Computed values

We ran RPBE ΔSCF on r²SCAN+rVV10 geometries on a surface Ir atom (bonded to 9 Ir, and to W of the adsorbate; level with the adsorbate-free surface's top heavy atom) beside intact adsorbed WCl5 on bare Ir(111) (coverage 0.98 per nm²) (remark: its lab check passed, but had no case like this) and found that its core-level Ir 4f7/2 binding energy (from the Fermi level, calibrated to one measured line) is 60.60 eV and its core-level Ir 4f7/2 binding-energy shift (relative to the substrate's own line) is -0.21 eV.